Calculated properties

At the DFT (r2SCAN) level, NaHoGeO4 in Pnma shows a total (electronic + ionic) dielectric constant of 8.3.

According to DFT (r2SCAN), rhombohedral B6Ba7O18Pt in R-3 has a total (electronic + ionic) dielectric constant of 11.1.

According to r²SCAN and r²SCAN+rVV10, Cs2SnSe3 in C2/m has a total (electronic + ionic) dielectric constant of 7.4.

According to r²SCAN+U and HSE06, monoclinic RbMnF4·H2O in C2/c has a total (electronic + ionic) dielectric constant of 6.0.

According to DFT (r2SCAN), orthorhombic sodium pentasulfide (Na2S5) in Pnma has a total (electronic + ionic) dielectric constant of 6.3.

At the DFT (r2SCAN) level, triclinic CaF7P in P-1 shows a total (electronic + ionic) dielectric constant of 5.8.

At the r²SCAN and r²SCAN+rVV10 level, orthorhombic copper(I) sulfate (Cu2SO4) in Fddd shows a total (electronic + ionic) dielectric constant of 7.7.

According to r²SCAN+U and HSE06, ZnFeSi2O6 in C2/c has a total (electronic + ionic) dielectric constant of 7.2.

At the DFT (r2SCAN) level, Y2O2(CN2) in P-3m1 shows a total (electronic + ionic) dielectric constant of 11.0.

At the DFT (r2SCAN) level, orthorhombic LaN4Sr2Ta in Pmn21 shows a total (electronic + ionic) dielectric constant of 13.2.

According to DFT (r2SCAN), CaGaF5 in C2/c has a total (electronic + ionic) dielectric constant of 6.4.

According to r²SCAN+U and HSE06, monoclinic Mn2O14P4Si in C2/c has a total (electronic + ionic) dielectric constant of 6.3.

According to r²SCAN and r²SCAN+rVV10, orthorhombic P3Rb2 in Fmmm has a total (electronic + ionic) dielectric constant of 7.0.

According to r²SCAN and r²SCAN+rVV10, h-BN in P63/mmc has a total (electronic + ionic) dielectric constant of 5.2. In experiments on it, the static permittivity is 4.4 (hexagonal, polycrystal, 293 K, BN ceramic, at 10 kHz).

At the DFT (r2SCAN) level, Li2PO2N in Cmc21 shows a total (electronic + ionic) dielectric constant of 6.3.

According to r²SCAN+U and HSE06, triclinic CrLaO6Ru in P-1 has a total (electronic + ionic) dielectric constant of 23.4.

At the DFT (r2SCAN) level, cubic antiperovskite ClNa3O shows a total (electronic + ionic) dielectric constant of 14.5.

According to DFT (r2SCAN), γ-stannous fluoride in P41212 has a total (electronic + ionic) dielectric constant of 13.5.

According to r²SCAN+U and HSE06, triclinic GeO5PV in P-1 has a total (electronic + ionic) dielectric constant of 12.3.

At the r²SCAN and r²SCAN+rVV10 level, monoclinic BiIn3S4 in Cc shows a total (electronic + ionic) dielectric constant of 17.6.

According to r²SCAN and r²SCAN+rVV10, Re2O5(SO4)2 in Pba2 has a total (electronic + ionic) dielectric constant of 8.6.

At the r²SCAN+U and HSE06 level, Y2CuFeO6 in P21/c shows a total (electronic + ionic) dielectric constant of 22.2.

According to DFT (r2SCAN), rhombohedral lithium hexafluorophosphate (LiPF6) in R-3 has a total (electronic + ionic) dielectric constant of 5.0.

According to r²SCAN+U and HSE06, tavorite-type lithium vanadium fluorophosphate has a total (electronic + ionic) dielectric constant of 8.4.